First-principles data

Within r2SCAN+rVV10, the band of the C-C stretch of CH bonded to two C and Ru (mixed with the skeletal bend at Ru bonded to two C and 9 Ru; bend of CH bonded to two C and Ru; the 3rd highest in wavenumber of 4 such; one mode per cell) at the reacting site after the step C5H5* → C5H4* + H* (earlier: Cp is adsorbed alone) on adsorbate-free Ru(0001) (1.0 nm² cell) (remark: the product may have lower forms) is found to have a mean bond distance of the stretching bonds of 1.462 Å, a bond-projected interatomic force constant in Cartesian coordinates of 21.5 eV/Å² and a proportion of the band due to the named motion of 52 %.
Zirconium on the aluminum site neighboring silicon on the aluminum site in AlN (charge +1, spin 1/2, about C1 symmetry, nucleus: Zr with 5 N at 2.03 to 2.73 Å, part of the defect and with the most spin) was studied in HSE06 (remark: hardly checked against measurements for such a metal; much of the isotropic part may be the PAW potential's error; the isotropic part is numerically unsure by about 3 MHz; the orbital term is left out, and may be large; the isotropic part lacks core polarization), where its ⁹¹Zr hyperfine interaction tensor eigenvalue closest to zero equals 58.9 MHz, its intermediate-magnitude principal value of the ⁹¹Zr hyperfine tensor equals 62.5 MHz and its largest-magnitude principal value of the ⁹¹Zr hyperfine tensor equals 115 MHz.
An O atom (neighbours Ga at 1.86 Å (which has 4 O), Ga at 1.86 Å (5 O), Zn at 2.21 Å (4 O), Zn at 2.27 Å (5 O); 2.61 Å from the defect) at an O vacancy (charge +2; the missing O was bonded to 2 Ga and 1 Zn; nearest metals Zn at 1.5 Å, Ga at 2.1 Å, Ga at 2.9 Å, Zn at 3.1 Å and Ga at 3.3 Å) in amorphous gallium-zinc oxide (1:1 Ga:Zn) (1 eV broadening, energy scale calibrated to ZnO's measured peak) was studied in LAK with a full core hole on r2SCAN geometries (remark: not checked against measurements; a learned potential made the glass; includes a lasting rearrangement of the glass), where its absolute height of the 1st of 4 peaks in the oxygen K-edge absorption spectrum equals 1.20 Mb, its O K-edge XAS peak cross-section (peak 2 of 4) equals 0.57 Mb, its O K-edge XAS peak height (absolute cross section, 3rd of 4 peaks) equals 0.76 Mb and its maximum cross-section of the 4th of 4 peaks in the O K-edge absorption spectrum equals 0.38 Mb.
polar orthorhombic Hf0.5Zr0.5O2 (space group Pca2₁) (clamped to the polar phase's (011) plane at -1% biaxial strain, in its own lowest orientation, one quasi-random Hf16Zr16O64 cell) was studied in r2SCAN+rVV10, where its volume/cation equals 33.13 Å³ and its half the trace of the in-plane stress tensor (tensile positive) equals -3.8 GPa.
Osmium on the zirconium site in monoclinic ZrO2 (charge -1, spin 1/2, about C1 symmetry, nucleus: Zr with 7 O at 2.04 to 2.29 Å, 3.34 Å from the atom with the most spin) was studied in DD-PBE0 on HSE06 geometries (remark: not checked against measurements), where its CQ(⁹¹Zr) equals -25.9 MHz.
Within r2SCAN on HSE06 geometries, a carbon-site vacancy neighboring vanadium on the silicon site in 4H-SiC (4H polytype, charge -2, spin 1/2, on the hexagonal site of C and the quasi-cubic site of Si, about Cs symmetry, nucleus: V with 3 C at 2.12 to 2.26 Å and 3 Si at 2.49 to 2.59 Å, part of the defect and with the most spin) (remark: transition-metal guests' couplings missed their lab check; the orbital term is left out, and may be large) is found to have an A_iso(⁵¹V) of -30.3 MHz and a ⁵¹V anisotropic hyperfine coupling constant b (A∥ = A_iso + 2b) of -62.7 MHz.
AlH(CH3)2Cl* dissociating to AlH(CH3)2* + Cl* on Al/Cu-terminated η2-CuAl(001) (b < c < a) was studied in harmonic transition-state theory on rev-vdW-DF2 (remark: this method missed its lab check on barriers), where its log10 of the rate constant of the forward reaction in s⁻¹ at 200 °C equals 8.9, its log10 of the rate constant of the forward reaction in s⁻¹ at 300 °C equals 9.3, its log10 of the rate constant of the forward reaction in s⁻¹ at 400 °C equals 9.6 and its log10 of the reverse rate constant in s⁻¹ at 300 °C, per site at unit coverages equals 9.5.
Within r2SCAN on HSE06 geometries, oxygen on a lattice site neighboring aluminum on a lattice site in diamond (C) (charge 0, spin 1/2, about Cs symmetry, nucleus: O with 2 C at 1.45 Å and 1 Al at 1.71 Å, part of the defect, 2.09 Å from the atom with the most spin) (remark: in a test radical the isotropic part was over 25% off the all-electron value) is found to have an isotropic hyperfine parameter a for ¹⁷O of -184 MHz and an A_dip(¹⁷O) (A∥ = A_iso + 2A_dip) of -12.7 MHz.
Within DD-r2SCAN, tin on a lattice site neighboring nitrogen on a lattice site in Si (net spin 1 μB at charge 0 and 0 μB at charge -1) is found to have a mass-weighted structural difference ΔQ = (Σ mi ΔR_i²)^½ between charge states 0 and -1 of 2.46 amu^½ Å and a maximum ionic displacement between the 0 and -1 charge states of 0.29 Å.
Within HSE06, interstitial H near the interface of amorphous Al2O3 on ZnO(11-20) (2.3 Å into the ZnO from interface 1, bonded to 1 O at charge +1, bonded to 2 Zn at charge -1) (remark: one site in one model; a metastable level; this method missed its lab check) is found to have a trap energy ET − EV for the 0/-1 transition, with respect to the ZnO valence band of 1.54 eV, an EC − Et (0/-1, ZnO) of 0.98 eV, a (0/-1) charge transition level above the a-Al2O3 VBM of 1.28 eV and a CTL (0/-1) depth below the a-Al2O3 CBM of 4.16 eV.
A C atom (in C6H16NSi; bonded to H, N and 2 C; one of 2 alike) of reacted SiH3(NiPr2) (split into C6H16NSi (on Cu and O) and H (on Cu)) on clean (111)-oriented Cu2O surface (coverage 0.81 per nm²) was studied in r2SCAN on r2SCAN+rVV10 geometries (remark: another termination may be more stable; the surface is metastable, as it has a lower form; includes a rearrangement of the slab; other products may be lower; less sure, as electrons probably drifted into a level that the hole pulls down), where its Bader charge of C with the core hole (hole charge included) equals -0.75 e and its number of electrons gained by the adsorbate on core-hole formation from Bader analysis, which overestimates the charge transfer equals 0.20.
Within r2SCAN-D4//ωB97X-D3(BJ), the product complex for the gas-phase ligand-exchange reaction PtF6 + SiH2Cl2 → PtClF5 + SiH2ClF (triplet) (remark: not checked against measurements; strong spin-orbit coupling is left out) is found to have a H − H(separated reactants) at 298 K of -131.5 kJ mol⁻¹.
Within transition-state theory with Eckart tunneling on CCSD(T)//ωB97X-D3(BJ), the gas-phase conversion of SiBr2F2 to SiBrF3 via protonolysis by HF with release of HBr (remark: the same calculation in ωB97M-V missed its lab check on rates; its basis overbinds saddles with such heavy atoms, so the barrier is probably too low) is found to have a log10 rate constant (cm3 molecule-1 s-1, 100 °C, high-P limit) of -29.5, a log10 rate constant (cm3 molecule-1 s-1, 200 °C, high-P limit) of -26.0, a log10 rate constant (cm3 molecule-1 s-1, 300 °C, high-P limit) of -23.7 and a log10 rate constant (cm3 molecule-1 s-1, 400 °C, high-P limit) of -22.1.
The recoil ejection of HfF from the surface of amorphous HfO2 slab, bare before O was replaced by 2 F at 7.5 per nm² (kick along the outward normal to the group HfF as a whole, which has 6 Hf-F bonds to the surface and whose Hf lies 1.82 Å below the highest atom, 1.19 nm² cell at 0 K, one trajectory after a recoil of 8.571 eV) was studied in r2SCAN molecular dynamics (remark: may be off, as the trajectory didn't conserve energy well; a learned potential made the glass), where its potential energy change at 344.33 fs equals 5.82 eV and its potential energy change at 425.33 fs equals 6.53 eV.
Within PBEsol, Zn-Zr co-doped h-BN-like GaN (8.33% Zn, 8.33% Zr of cation sites), constrained to be planar (clamped to the wurtzite phase's (0001) plane at -2% biaxial strain, one quasi-random Ga40Zn4Zr4N48 cell) (remark: not checked against measurements) is found to have an energy relative to the wurtzite film of 522.2 meV per formula unit.
Within HSE06, an oxygen-site vacancy neighboring hafnium on the aluminum site in α-Al2O3 in R-3c, No. 167 (charge 0, spin 1/2, about C1 symmetry, nucleus: Al with 5 O at 1.88 to 2.02 Å, 2.91 Å from the atom with the most spin) (remark: the isotropic part lacks core polarization) is found to have a ²⁷Al isotropic hyperfine coupling constant of 175 MHz and a ²⁷Al anisotropic hyperfine constant b (A∥ = a + 2b) of 10.0 MHz.
Barium on the indium site in ordered In0.125Al0.875N in Cm, No. 8 (an ordered alloy) was studied in HSE06 (remark: a charge may not be stable; the host's gap may be too narrow; not checked against measurements), where its transition level (1+/3+) above Ev equals 0.08 eV and its transition level (1+/3+) below Ec equals 4.46 eV.
H2* dissociation to 2 H* on NiAl(110) (Al/Ni termination, 4.3 N(CH3)2/nm² precoverage) (0.94 nm² cell) was studied in rev-vdW-DF2 (remark: this method missed its lab check on clean surfaces' barriers; the barrier may be far too high, as the path may not begin at the reactant's lowest pose), where its activation energy from the adsorbed reactant equals 0.30 eV, its Ea of the reverse step, with the products adsorbed apart as the reference equals 1.05 eV and its ΔEa,app (covered − clean), with gas-phase reference states equals 0.06 eV.
polar orthorhombic (Pca21) ZrO2 with Sc on 12.5% of the cation sites and compensating vacancies on 3.12% of the O sites ((001) film at 0% biaxial strain, one quasi-random Zr28Sc4O62 cell) was studied in r2SCAN+rVV10, where its mean net Bader charge of Sc equals 2.12 e, its mean net Bader charge of Zr equals 2.68 e and its mean net Bader charge of O equals -1.35 e.
The reaction O-H* + GaEt3 → O-GaEt2* + C2H6 (first ligand exchange) on OH-terminated amorphous InGaZnO4 (6.9 OH nm⁻²) (1.16 nm² cell) was studied in r2SCAN+rVV10 (remark: one patch of a glass that a learned potential made), where its TS bond length of the new H-C bond equals 1.35 Å, its TS bond length of the new Ga-O bond equals 3.04 Å, its saddle-point distance R(O···H) of the bond broken in the reaction equals 1.28 Å, its saddle-point distance R(Ga···C) of the bond broken in the reaction equals 2.26 Å and its lower bound on the imaginary barrier frequency ω‡ equals 1025 cm^-1.
Within RPBE-D3//r2SCAN+rVV10, Pt(MeCp)Me3 adsorbed on bare wurtzite ZnO(10-10) (coverage 0.75 per nm², intact) (remark: not checked against measurements; partly dissociated, with a bond stretched by over 18%) is found to have an energy of adsorption, negative when adsorption is favorable of -1.80 eV.
Within ωB97M-V/SMD//B3LYP-D4, the aqueous cleavage of the Si-N bond of Si(NH2)2-NH in the ring Si(NH2)2NH(SiH2NH)3 (a cluster model of silicon nitride) by HF with H3O⁺ (3 further explicit waters, etchant at 1 mol/L, its parts already together, associative path) (remark: this method missed its lab check; the change with temperature is unreliable; another path, with a much lower barrier, may be taken instead; ωB97M-V's Si-N barriers are far below those from measured etch rates) is found to have a ΔG‡ at 80 °C (maximum rise in G from the reactants or any prior minimum) of 43.2 kJ mol⁻¹ and a base-10 logarithm of the per-bond Eyring rate in s⁻¹ at 80 °C and a pre-associated etchant concentration of 1 mol L⁻¹ of 6.5.
SiH2Cl2(ads) → SiHCl2(ads) + H(ads) on CoSi2(111) (Si termination, Co precoverage 5.4 nm⁻²) (1.12 nm² cell) was studied in rev-vdW-DF2 (remark: this method missed its lab check on clean surfaces' barriers), where its Ea of the reverse step, with the products adsorbed apart as the reference equals 0.12 eV and its saddle-point energy with respect to the gaseous reactant equals -2.40 eV.
An O atom (bonded to 2 In and 2 Zn; 2.86 Å from the defect) at an O vacancy (charge 0; the missing O was bonded to 2 In, 1 Ga and 1 Zn; nearest metals Ga at 1.6 Å, In at 1.9 Å, Zn at 2.3 Å, In at 2.7 Å and Ga at 3.0 Å) in amorphous In-Ga-Zn-O (In:Ga:Zn = 1:1:2) was studied in LAK on r2SCAN geometries (remark: such values missed their lab check; a learned potential made the glass; includes a lasting rearrangement of the glass), where its nuclear quadrupole coupling constant C_Q of ¹⁷O equals 1.76 MHz.